Simulation summary

* monoclinic La1 Na2 Se4 Y1 in No. 10: r2SCAN meta-GGA formation enthalpy -2.01 eV atom⁻¹
* rhombohedral As1 B5 P2 Sb2 in No. 160, ordering with R3m symmetry, 25% of pairs unlike: HSE06 hybrid DFT a-axis length 3.440 Å, unit-cell parameter c 42.27 Å, mass density 4.997 g/cm3, mean NN distance 2.031 Å